First-principles data

When L12 Fe3Pd in Pm-3m (at 3 GPa, started as P4/mmm) is calculated with LAK, the magnetic moment per atom is 2.27 μB per atom.
We ran rVV10 on orthorhombic Al2NP in Amm2 and found that its frequency of the lowest Γ-point optical mode (negative values denote imaginary frequencies) is -205.9 1/cm.